Relaxed structures from a DFT study of these cases:
- an O vacancy with added 2 H near the interface of amorphous Al2O3 on β-Ga2O3(-201)
- an O vacancy near the interface of amorphous Al2O3 on β-Ga2O3(-201)

They can include metastable forms and reference structures, such as a clean host or a free molecule. Learned potentials proposed many of the starting structures, and made any amorphous part.

A periodic cell (Al48Ga60H2O161, charge +4), relaxed in r2SCAN:
271
Lattice="10.5862 0 0 0.3246 10.5813 0 0 0 25.3893" pbc="T T T"
Al 0.452 9.932 0.048
Ga 5.941 8.686 0.124
Ga 3.663 6.653 0.248
Ga 9.871 2.247 0.388
Ga 1.696 4.232 0.444
Ga 7.824 0.147 0.462
O 3.386 4.846 0.796
O 5.434 6.942 0.758
O 7.601 9.054 0.991
O 0.995 2.66 1.05
O 0.418 5.519 1.057
O 4.748 9.959 1.091
O 9.581 0.472 1.187
O 6.181 4.026 1.202
O 8.388 6.133 1.165
O 6.65 1.438 1.285
O 3.857 1.9 1.276
O 2.587 7.703 1.268
O 10.475 8.493 1.304
O 1.837 10.429 1.314
O 8.751 3.382 1.375
Ga 6.428 5.888 2.03
Ga 4.322 3.765 2.115
Ga 2.067 1.601 2.25
Ga 1.027 7.18 2.246
Ga 8.679 8.018 2.191
Ga 3.192 9.271 2.184
Ga 5.049 0.794 2.461
Ga 7.254 2.899 2.546
Ga 9.353 4.946 2.487
Ga 10.836 10.105 2.646
O 4.919 5.316 3.131
O 7.104 7.357 3.14
O 2.742 3.217 3.162
O 3.308 0.367 3.313
O 9.889 6.707 3.259
O 5.494 2.517 3.361
O 7.661 4.629 3.379
O 2.061 6.032 3.428
O 4.277 8.182 3.413
O 1.484 8.824 3.408
O 9.245 9.44 3.448
O 0.621 1.075 3.489
O 10.506 3.916 3.547
O 6.454 10.242 3.505
O 8.326 1.755 3.613
Ga 3.769 6.496 3.969
Ga 5.976 8.525 4.018
Ga 1.637 4.363 4.07
Ga 7.788 0.089 4.167
Ga 10.007 2.258 4.166
Ga 9.765 6.859 5.132
Ga 3.203 0.496 5.169
Ga 5.387 2.626 5.221
Ga 7.573 4.747 5.229
Ga 1.392 8.93 5.25
O 4.902 0.937 5.738
O 9.276 5.189 5.747
O 7.083 3.063 5.778
O 0.853 7.262 5.76
O 3.07 9.413 5.773
O 4.232 3.824 5.948
O 1.492 4.47 5.94
O 6.417 5.943 5.948
O 3.669 6.591 5.875
O 5.87 8.692 5.903
O 7.696 0.24 6.01
O 2.073 1.692 5.975
O 9.878 2.372 6.014
O 8.62 8.031 5.952
O 10.805 10.143 5.99
Ga 4.861 5.365 6.931
Ga 7.063 7.466 6.944
Ga 4.11 8.328 6.944
Ga 0.516 1.111 6.976
Ga 8.119 2.004 7.025
Ga 2.689 3.235 6.96
Ga 10.3 4.122 6.994
Ga 1.909 6.212 6.959
Ga 9.245 9.562 6.973
Ga 6.268 10.458 6.978
O 9.332 0.75 8.016
O 6.567 1.415 8.037
O 0.933 2.875 8
O 8.751 3.541 8.05
O 3.119 4.999 7.985
O 0.367 5.628 8.033
O 5.295 7.1 7.975
O 2.543 7.751 7.976
O 7.477 9.201 7.992
O 4.735 9.863 7.997
O 3.722 2.188 8.229
O 5.892 4.316 8.231
O 8.079 6.415 8.241
O 1.536 0.062 8.251
O 10.261 8.517 8.255
Ga 3.253 0.489 8.732
Ga 1.392 8.94 8.746
Ga 5.415 2.631 8.767
Ga 7.585 4.741 8.792
Ga 9.785 6.824 8.772
Ga 9.228 0.867 9.849
Ga 0.819 3.004 9.834
Ga 3.014 5.114 9.833
Ga 5.21 7.209 9.821
Ga 7.383 9.317 9.83
O 2.5 3.453 10.446
O 0.312 1.344 10.475
O 4.685 5.567 10.471
O 6.876 7.665 10.474
O 9.044 9.79 10.485
O 3.158 0.614 10.617
O 4.046 8.397 10.606
O 1.276 9.06 10.631
O 6.231 10.52 10.623
O 8.095 2.047 10.708
O 5.331 2.751 10.657
O 10.258 4.171 10.689
O 7.491 4.854 10.687
O 1.862 6.296 10.66
O 9.678 6.937 10.669
Ga 1.395 0.231 11.594
Ga 6.497 1.485 11.607
Ga 3.576 2.381 11.629
Ga 0.3 5.727 11.643
Ga 2.498 7.832 11.603
Ga 10.123 8.683 11.639
Ga 4.671 9.939 11.564
Ga 8.689 3.62 11.66
Ga 5.725 4.5 11.7
Ga 7.914 6.577 11.694
O 2.918 9.576 12.634
O 4.788 1.158 12.705
O 2.052 1.748 12.661
O 4.167 3.919 12.698
O 8.581 8.094 12.719
O 10.752 10.226 12.683
O 6.969 3.276 12.774
O 9.117 5.336 12.805
O 6.355 6.026 12.75
O 0.705 7.483 12.757
O 7.477 0.435 12.911
O 1.309 4.686 12.893
O 5.674 8.907 12.873
O 9.708 2.577 12.958
O 3.463 6.856 12.971
Ga 9.214 0.855 13.265
Ga 0.875 2.971 13.27
Ga 7.386 9.29 13.324
Ga 3.004 5.14 13.421
Ga 5.176 7.242 13.438
Al 2.865 9.69 14.373
Al 4.74 1.202 14.468
Al 6.925 3.36 14.534
Al 0.574 7.585 14.527
Al 9.158 5.4 14.58
O 4.484 10.163 14.952
O 1.399 0.294 15.079
O 6.36 1.757 15.085
O 10.764 5.945 15.122
O 9.054 0.778 15.158
O 0.909 2.917 15.174
O 8.589 3.758 15.247
O 2.117 8.275 15.151
O 3.668 2.342 15.329
O 5.723 4.484 15.27
O 2.938 5.124 15.259
O 7.982 6.515 15.348
O 5.336 7.373 15.327
O 7.327 9.388 15.267
O 9.98 8.695 15.386
Al 10.752 10.304 15.845
Al 7.283 0.477 15.882
Al 2.085 1.75 15.877
Al 6.348 6.035 15.936
Al 9.991 2.902 16.116
Al 4.069 3.954 16.083
Al 8.449 8.035 16.249
Al 5.518 9.029 16.192
Al 1.393 5.23 16.424
Al 2.277 8.333 16.962
O 5.54 0.158 17.082
O 10.451 1.416 17.12
O 10.505 4.238 17.196
O 3.886 9.04 17.244
O 0.994 9.563 17.341
O 8.112 0.54 17.448
H 9.055 0.905 17.425
O 2.548 4.132 17.354
O 1.466 6.814 17.354
O 6.813 8.199 17.352
O 2.516 1.08 17.499
O 6.694 5.516 17.589
O 4.96 3.645 17.706
O 9.306 7.213 17.65
Al 3.962 0.105 17.906
H 5.967 1.576 18.126
Al 0.962 0.513 18.244
Al 8.195 6.055 18.38
Al 6.516 3.998 18.632
Al 3.601 4.207 18.715
Al 0.29 7.451 18.726
O 6.399 1.952 18.943
Al 10.139 4.152 18.922
O 8.356 4.284 18.867
Al 7.615 0.589 19.144
Al 6.573 8.293 19.129
O 3.952 5.675 19.587
O 10.581 5.793 19.566
O 1.996 8.006 19.561
O 4.279 0.522 19.653
O 4.85 8.406 19.677
O 7.492 6.875 19.759
O 7.448 9.649 19.8
O 1.058 0.233 19.908
O 0.36 2.924 19.861
O 10.204 8.65 19.896
O 9.04 0.804 19.986
O 3.325 3.009 19.994
Al 3.482 7.28 20.114
Al 4.933 2.184 20.273
O 5.772 3.955 20.287
Al 4.358 9.759 20.794
Al 1.8 3.122 20.864
Al 1.153 9.164 20.853
Al 10.471 1.31 20.965
Al 9.02 9.593 20.987
Al 4.974 5.388 21.197
Al 0.249 5.855 21.336
Al 7.952 6.539 21.455
O 1.603 4.709 21.672
O 2.86 9.454 21.729
O 9.172 5.249 21.835
O 4.044 6.901 21.758
O 5.448 1.693 21.909
O 10.559 10.255 21.923
O 1.508 1.835 21.959
O 6.338 6.249 22.026
O 0.865 7.369 21.97
O 8.624 8.06 21.987
O 5.509 9.411 22.056
O 7.776 0.04 22.31
O 9.456 2.24 22.262
O 4.289 4.324 22.515
Al 6.124 0.152 22.754
Al 5.444 7.695 22.825
Al 8.854 3.752 22.944
Al 5.535 3.145 23.002
Al 2.665 4.782 23.132
Al 9.213 0.685 23.276
O 7.135 3.724 23.493
Al 3.071 9.438 23.555
Al 1.709 1.741 23.702
Al 0.981 7.385 23.724
Al 8.604 8.28 23.763
O 6.877 7.966 23.967
O 3.042 0.559 24.077
O 2.108 3.429 24.116
O 2.237 6.162 24.155
O 9.869 7.036 24.236
O 4.248 8.202 24.151
O 1.5 8.974 24.241
O 0.209 1.041 24.36
O 9.742 4.166 24.408
O 9.388 9.744 24.402
O 5.242 2.42 24.532
O 6.157 10.528 24.48
O 8.233 1.675 24.681
Al 4.444 0.925 25.215
Al 6.842 2.859 25.277
Al 9.594 5.663 25.317

A periodic cell (Al48Ga60H2O161, charge +4), relaxed in r2SCAN:
271
Lattice="10.5862 0 0 0.3246 10.5813 0 0 0 25.3893" pbc="T T T"
Al 0.456 9.92 0.042
Ga 5.949 8.664 0.114
Ga 3.666 6.636 0.267
Ga 9.871 2.223 0.368
Ga 1.696 4.22 0.44
Ga 7.816 0.13 0.452
O 3.38 4.836 0.816
O 5.437 6.927 0.765
O 0.983 2.652 1.046
O 0.421 5.508 1.049
O 7.6 9.039 0.994
O 4.758 9.951 1.099
O 9.58 0.455 1.178
O 6.16 4.03 1.242
O 8.398 6.114 1.152
O 6.659 1.416 1.313
O 3.853 1.892 1.292
O 8.665 3.353 1.289
O 2.588 7.697 1.272
O 10.476 8.483 1.3
O 1.838 10.423 1.318
Ga 6.407 5.874 2.05
Ga 4.314 3.755 2.13
Ga 2.063 1.593 2.25
Ga 1.023 7.18 2.248
Ga 8.676 8.01 2.188
Ga 3.193 9.268 2.187
Ga 5.047 0.781 2.478
Ga 9.332 4.951 2.472
Ga 7.234 2.883 2.576
Ga 10.832 10.101 2.642
O 7.101 7.343 3.144
O 2.724 3.212 3.17
O 4.902 5.31 3.158
O 3.302 0.36 3.322
O 9.877 6.705 3.256
O 5.479 2.506 3.381
O 7.662 4.615 3.382
O 2.045 6.031 3.431
O 4.271 8.176 3.418
O 1.477 8.822 3.412
O 9.243 9.433 3.449
O 0.616 1.07 3.49
O 10.483 3.904 3.513
O 6.451 10.231 3.521
O 8.328 1.748 3.616
Ga 3.749 6.496 3.981
Ga 5.971 8.514 4.025
Ga 1.612 4.361 4.064
Ga 7.787 0.082 4.173
Ga 10.005 2.253 4.174
Ga 9.744 6.873 5.13
Ga 3.183 0.506 5.176
Ga 5.366 2.635 5.239
Ga 7.556 4.757 5.233
Ga 1.37 8.944 5.254
O 4.881 0.945 5.75
O 9.262 5.199 5.74
O 7.067 3.072 5.779
O 0.83 7.276 5.761
O 3.048 9.425 5.78
O 1.466 4.478 5.934
O 3.643 6.602 5.883
O 5.849 8.7 5.909
O 7.681 0.254 6.014
O 2.054 1.703 5.982
O 9.865 2.386 6.017
O 4.21 3.836 5.957
O 6.398 5.952 5.951
O 8.599 8.046 5.952
O 10.785 10.159 5.995
Ga 4.838 5.378 6.939
Ga 7.042 7.48 6.948
Ga 0.497 1.125 6.99
Ga 8.101 2.015 7.03
Ga 2.666 3.248 6.967
Ga 10.282 4.136 6.994
Ga 1.885 6.228 6.96
Ga 4.086 8.343 6.95
Ga 9.226 9.576 6.981
Ga 6.248 10.47 6.983
O 9.313 0.77 8.027
O 6.548 1.429 8.045
O 0.914 2.894 8.006
O 8.731 3.557 8.049
O 3.09 5.014 7.987
O 0.344 5.643 8.032
O 5.268 7.115 7.975
O 2.518 7.768 7.985
O 7.455 9.219 7.993
O 4.716 9.876 8.011
O 3.701 2.203 8.238
O 5.869 4.328 8.234
O 8.059 6.43 8.238
O 1.517 0.078 8.264
O 10.242 8.534 8.256
Ga 3.233 0.505 8.747
Ga 5.393 2.645 8.778
Ga 7.563 4.757 8.788
Ga 9.765 6.843 8.774
Ga 1.369 8.958 8.763
Ga 0.797 3.037 9.841
Ga 2.973 5.151 9.834
Ga 5.158 7.253 9.819
Ga 7.349 9.355 9.83
Ga 9.204 0.898 9.864
O 0.283 1.386 10.489
O 2.476 3.488 10.457
O 4.648 5.602 10.46
O 6.832 7.699 10.453
O 9.011 9.82 10.48
O 3.131 0.65 10.632
O 3.994 8.439 10.607
O 1.232 9.104 10.647
O 8.078 2.077 10.737
O 5.31 2.777 10.668
O 10.231 4.203 10.692
O 7.465 4.875 10.681
O 1.821 6.341 10.651
O 9.647 6.967 10.666
O 6.211 10.554 10.652
Ga 1.355 0.272 11.616
Ga 6.48 1.513 11.64
Ga 3.549 2.411 11.644
Ga 0.273 5.766 11.64
Ga 2.449 7.874 11.622
Ga 4.63 9.973 11.579
Ga 8.669 3.657 11.666
Ga 5.689 4.535 11.674
Ga 7.877 6.617 11.66
Ga 10.082 8.735 11.658
O 4.765 1.191 12.727
O 2.018 1.786 12.676
O 4.149 3.947 12.711
O 6.327 6.055 12.723
O 8.537 8.126 12.692
O 2.863 9.617 12.657
O 10.693 10.305 12.691
O 6.929 3.309 12.781
O 9.081 5.384 12.793
O 0.668 7.538 12.769
O 1.279 4.724 12.892
O 3.428 6.868 12.947
O 5.63 8.933 12.852
O 7.481 0.478 12.965
O 9.661 2.683 13.04
Ga 9.204 0.942 13.349
Ga 0.859 3.016 13.309
Ga 7.345 9.321 13.306
Ga 2.973 5.165 13.433
Ga 5.138 7.262 13.41
Al 2.766 9.744 14.404
Al 4.681 1.212 14.493
Al 6.721 3.406 14.506
Al 9.129 5.613 14.531
Al 0.564 7.671 14.551
O 4.409 10.189 14.966
O 6.303 1.781 15.123
O 10.738 6.012 15.127
O 1.286 0.268 15.182
O 0.889 2.917 15.197
O 2.14 8.264 15.155
O 7.22 9.417 15.198
O 9.034 1.135 15.282
O 5.644 4.588 15.281
O 2.871 5.1 15.262
O 7.975 6.67 15.343
O 5.252 7.393 15.282
O 3.605 2.34 15.361
O 8.42 3.93 15.354
O 9.972 8.786 15.356
Al 7.257 0.452 15.932
Al 2.02 1.705 15.954
Al 6.357 6.185 15.987
Al 9.985 2.702 16.135
Al 4.028 3.959 16.101
Al 5.472 9.025 16.123
H 8.085 4.337 16.199
Al 10.536 10.354 16.152
Al 1.362 5.214 16.42
Al 8.464 8.246 16.358
Al 2.306 8.321 16.951
O 5.618 0.095 17.064
O 8.711 10.183 17.137
O 10.597 1.374 17.196
O 10.432 4.164 17.166
O 1.485 6.799 17.347
O 6.693 8.024 17.294
O 3.914 9.046 17.257
O 2.563 4.165 17.404
O 6.952 5.282 17.422
O 1.014 9.481 17.454
O 2.594 1.047 17.554
O 4.997 3.564 17.697
O 9.313 7.241 17.676
H 6.278 1.606 17.764
Al 4.052 0.104 17.92
O 7.105 1.937 18.181
Al 1.055 0.446 18.31
Al 8.268 6.014 18.395
Al 6.671 3.781 18.547
Al 7.972 0.336 18.724
Al 3.678 4.159 18.727
Al 0.333 7.471 18.705
Al 10.178 4.12 18.927
O 8.424 4.292 19.008
Al 6.579 8.269 19.084
O 10.637 5.779 19.543
O 4.105 5.633 19.584
O 2.046 7.938 19.606
O 7.527 9.627 19.648
O 4.419 0.548 19.675
O 7.449 6.825 19.719
O 4.872 8.407 19.676
O 9.135 0.707 19.886
O 0.38 2.889 19.872
O 10.251 8.617 19.92
O 1.163 0.187 19.973
O 3.292 3.018 20.035
Al 3.547 7.234 20.117
O 5.826 3.694 20.191
Al 4.81 2.167 20.442
Al 4.408 9.744 20.806
Al 10.502 1.268 20.947
Al 1.773 3.135 20.9
Al 1.192 9.113 20.891
Al 9.03 9.603 20.939
Al 5.044 5.322 21.181
Al 0.283 5.88 21.316
Al 7.982 6.515 21.411
O 1.63 4.729 21.685
O 9.219 5.253 21.827
O 4.098 6.839 21.762
O 2.923 9.437 21.759
O 8.619 8.049 21.945
O 10.573 10.242 21.924
O 5.403 1.649 22.018
O 1.53 1.833 21.983
O 6.389 6.172 22.012
O 0.898 7.382 21.987
O 5.576 9.363 22.041
O 9.468 2.216 22.231
O 7.795 0.028 22.274
O 4.339 4.266 22.489
Al 6.157 0.113 22.765
Al 5.482 7.653 22.819
Al 8.891 3.739 22.919
Al 5.58 3.119 23.078
Al 2.714 4.778 23.129
Al 9.23 0.661 23.256
O 7.182 3.721 23.508
Al 3.108 9.435 23.579
Al 1.735 1.732 23.721
Al 1.014 7.376 23.739
Al 8.63 8.255 23.726
O 6.907 7.924 23.962
O 3.076 0.559 24.1
O 2.15 3.426 24.119
O 4.292 8.196 24.149
O 2.284 6.159 24.156
O 9.895 7.02 24.22
O 1.53 8.966 24.254
O 0.225 1.027 24.357
O 9.778 4.147 24.391
O 9.402 9.718 24.385
O 6.186 10.504 24.492
O 5.305 2.425 24.611
O 8.243 1.636 24.663
Al 4.482 0.924 25.24
Al 6.93 2.877 25.341
Al 9.606 5.647 25.298

A periodic cell (Al48Ga60H2O161, charge +4), relaxed in r2SCAN:
271
Lattice="10.5862 0 0 0.3246 10.5813 0 0 0 25.3893" pbc="T T T"
Al 0.465 9.919 0.034
Ga 5.974 8.664 0.115
Ga 3.692 6.645 0.23
Ga 7.838 0.128 0.433
Ga 9.891 2.239 0.362
Ga 1.716 4.231 0.409
O 3.4 4.842 0.808
O 5.458 6.931 0.779
O 1.014 2.662 1.046
O 0.427 5.51 1.048
O 7.606 9.056 1.022
O 4.769 9.945 1.088
O 9.595 0.459 1.182
O 6.206 4.008 1.181
O 8.402 6.122 1.159
O 6.665 1.422 1.274
O 3.875 1.89 1.262
O 2.614 7.682 1.271
O 10.491 8.48 1.305
O 1.854 10.418 1.312
O 8.796 3.366 1.393
Ga 6.456 5.873 2.025
Ga 4.338 3.752 2.098
Ga 2.083 1.593 2.23
Ga 1.045 7.164 2.227
Ga 8.696 8.007 2.181
Ga 3.213 9.26 2.166
Ga 5.067 0.781 2.437
Ga 7.271 2.889 2.511
Ga 9.38 4.934 2.466
Ga 10.851 10.095 2.631
O 4.944 5.295 3.137
O 2.767 3.197 3.174
O 7.129 7.342 3.157
O 3.324 0.36 3.305
O 5.508 2.508 3.345
O 9.903 6.695 3.255
O 7.676 4.625 3.362
O 2.071 6.025 3.436
O 4.287 8.178 3.424
O 1.501 8.811 3.397
O 0.637 1.066 3.486
O 9.266 9.428 3.456
O 6.452 10.239 3.514
O 8.326 1.758 3.617
O 10.521 3.923 3.559
Ga 3.786 6.483 3.951
Ga 5.991 8.515 4.009
Ga 7.796 0.084 4.135
Ga 10.017 2.258 4.13
Ga 1.659 4.349 4.064
Ga 9.765 6.848 5.116
Ga 3.214 0.497 5.151
Ga 5.372 2.636 5.191
Ga 7.562 4.764 5.198
Ga 1.405 8.916 5.226
O 4.9 0.954 5.754
O 7.062 3.085 5.769
O 9.259 5.19 5.761
O 0.84 7.266 5.772
O 3.065 9.427 5.785
O 1.489 4.466 5.943
O 3.666 6.591 5.87
O 5.87 8.697 5.906
O 7.685 0.24 5.986
O 2.089 1.695 5.975
O 9.882 2.382 5.988
O 4.226 3.825 5.951
O 6.412 5.946 5.952
O 8.613 8.016 5.951
O 10.818 10.129 5.971
Ga 0.533 1.109 6.927
Ga 4.855 5.365 6.927
Ga 1.907 6.207 6.945
Ga 7.053 7.467 6.948
Ga 4.111 8.329 6.929
Ga 9.243 9.545 6.924
Ga 8.104 2.016 6.951
Ga 2.689 3.238 6.969
Ga 10.299 4.117 6.983
Ga 6.267 10.46 6.969
O 9.333 0.748 7.909
O 0.915 2.871 8.009
O 3.107 5.001 7.985
O 0.359 5.625 8.04
O 5.284 7.107 7.97
O 2.542 7.748 7.974
O 7.477 9.221 7.997
O 4.735 9.866 8.011
O 6.6 1.415 8.065
O 8.748 3.505 8.073
O 3.721 2.189 8.243
O 5.885 4.312 8.231
O 8.071 6.413 8.244
O 1.514 0.08 8.268
O 10.239 8.539 8.267
Ga 3.243 0.49 8.739
Ga 1.388 8.939 8.728
Ga 5.414 2.627 8.771
Ga 7.581 4.736 8.778
Ga 9.778 6.833 8.765
Ga 9.203 0.891 9.67
Ga 0.77 3.037 9.843
Ga 2.97 5.14 9.828
Ga 5.164 7.247 9.81
Ga 7.332 9.381 9.833
O 2.46 3.472 10.436
O 4.647 5.594 10.44
O 6.841 7.711 10.434
O 0.212 1.373 10.498
O 9.006 9.89 10.502
O 3.126 0.633 10.631
O 4.011 8.423 10.628
O 1.259 9.061 10.612
O 5.325 2.772 10.672
O 10.212 4.186 10.73
O 7.462 4.852 10.68
O 1.822 6.315 10.672
O 9.65 6.957 10.668
O 6.192 10.569 10.67
O 8.187 1.951 10.896
Ga 1.389 0.227 11.576
Ga 2.463 7.849 11.635
Ga 10.114 8.678 11.627
Ga 4.63 9.948 11.614
Ga 6.378 1.517 11.722
Ga 3.505 2.42 11.655
Ga 8.645 3.737 11.748
Ga 5.663 4.546 11.68
Ga 0.283 5.75 11.672
Ga 7.856 6.648 11.666
Ga 9.123 0.946 12.33
O 1.966 1.775 12.641
O 10.703 10.272 12.603
O 4.115 3.955 12.695
O 6.312 6.071 12.696
O 8.537 8.159 12.674
O 2.857 9.604 12.666
O 4.713 1.209 12.76
O 6.905 3.314 12.802
O 9.06 5.388 12.814
O 0.657 7.529 12.787
O 1.254 4.68 12.914
O 5.667 8.938 12.879
O 7.47 0.51 13.001
O 3.43 6.851 12.954
O 9.606 2.593 13.074
Ga 0.814 2.965 13.363
Ga 5.135 7.271 13.433
Ga 7.382 9.347 13.394
Ga 2.942 5.16 13.468
Al 2.707 9.79 14.419
Al 4.612 1.237 14.54
H 9.032 1.708 14.487
Al 6.694 3.429 14.547
Al 9.091 5.627 14.562
Al 0.499 7.725 14.581
O 4.36 10.195 14.961
O 10.695 6.059 15.137
O 1.238 0.338 15.175
O 6.244 1.803 15.157
O 0.868 3.004 15.229
O 2.074 8.313 15.166
O 5.612 4.629 15.272
O 2.856 5.142 15.292
O 7.929 6.721 15.303
O 5.221 7.392 15.294
O 7.218 9.437 15.266
O 9.025 1.406 15.418
O 3.548 2.377 15.388
O 8.368 4.02 15.369
O 9.904 8.87 15.404
Al 1.958 1.752 16.038
Al 6.342 6.208 16.04
Al 7.022 0.466 16.114
Al 4.012 3.994 16.14
Al 10.004 2.815 16.235
H 7.984 4.426 16.227
Al 5.391 9.005 16.152
Al 10.488 10.453 16.187
Al 8.412 8.208 16.344
Al 1.354 5.243 16.445
Al 2.245 8.355 16.971
O 5.528 0.028 17.055
O 0.105 1.467 17.207
O 10.426 4.258 17.213
O 8.623 10.525 17.245
O 6.658 7.977 17.3
O 3.861 9.023 17.271
O 2.529 4.152 17.422
O 7.066 5.233 17.373
O 1.444 6.826 17.353
O 0.964 9.539 17.453
O 2.594 1.036 17.577
O 5.006 3.71 17.698
O 9.291 7.261 17.669
Al 4.021 0.076 17.966
Al 1.054 0.469 18.345
Al 8.336 5.961 18.412
Al 6.656 3.764 18.655
Al 0.309 7.476 18.726
Al 3.666 4.161 18.751
Al 7.762 0.504 18.909
O 6.632 1.923 18.931
Al 10.208 4.094 18.978
O 8.453 4.215 19.013
Al 6.58 8.227 19.111
O 3.993 5.64 19.613
O 10.586 5.782 19.553
O 2.023 7.954 19.598
O 4.38 0.448 19.676
O 7.471 6.773 19.71
O 4.874 8.351 19.701
O 7.508 9.593 19.69
O 9.123 0.699 19.922
O 0.467 2.858 19.856
O 10.245 8.611 19.933
O 1.157 0.173 19.994
O 3.446 2.923 19.993
Al 3.506 7.233 20.149
Al 5.164 2.083 20.174
O 5.848 3.918 20.286
Al 4.397 9.713 20.814
Al 1.918 3.049 20.856
Al 1.184 9.109 20.895
Al 9.032 9.59 20.924
Al 10.512 1.263 20.959
Al 5.031 5.334 21.181
Al 0.294 5.824 21.324
Al 7.979 6.491 21.416
O 1.656 4.669 21.636
O 9.218 5.221 21.836
O 4.077 6.843 21.791
O 2.906 9.393 21.763
O 5.513 1.637 21.891
O 8.627 8.025 21.94
O 10.584 10.225 21.942
O 1.548 1.806 21.978
O 6.379 6.21 22.026
O 0.899 7.33 21.985
O 5.549 9.357 22.073
O 9.48 2.203 22.242
O 8.135 10.568 22.298
O 4.325 4.286 22.505
Al 6.161 0.118 22.735
Al 5.481 7.644 22.825
Al 5.565 3.093 22.949
Al 8.88 3.719 22.92
Al 2.708 4.763 23.103
Al 9.244 0.646 23.249
O 7.159 3.689 23.476
Al 3.102 9.401 23.571
Al 1.741 1.718 23.707
Al 1.003 7.352 23.733
Al 8.628 8.262 23.706
O 6.912 7.93 23.977
O 3.065 0.525 24.092
O 2.139 3.415 24.108
O 2.255 6.123 24.162
O 9.884 7.019 24.225
O 4.281 8.16 24.174
O 1.525 8.941 24.257
O 0.233 1.02 24.363
O 9.752 4.134 24.407
O 9.401 9.717 24.403
O 5.256 2.396 24.501
O 6.197 10.505 24.477
O 8.255 1.66 24.674
Al 4.473 0.908 25.198
Al 6.848 2.842 25.232
Al 9.598 5.645 25.297
